Calculated properties

Compound & Symmetry & Functional & Calculated energy gap [eV] & measured \\
\hline
intermetallic AuSn$_{2}$ & C2/c & HSE03 & 0.00 & AuSn2 (Pbca): band gap 0 eV (a metal, no gap) \\